First-principles data

DFT-HSE06 run on Pd5 Ti2 (space group P1̄), substitutional Zr impurity at the Ti site, 1 out of 8 finished: density of states within about 0.4 eV of the Fermi level = 0.448 states/eV per atom
DFT (LDA) run on Hf1 Se8 Ta1 Ti1 Zr1 (space group P2/m) finished: computed band gap = 0.00 eV